Computed values

compound	symmetry	case	method	electron affinity (EA) [eV]
(11-20) MgMnGa2O6 surface	R3, No. 146	outermost layer O, subsurface O, O and MgMnGa2, from the bulk band edges	r2SCAN+U	5.0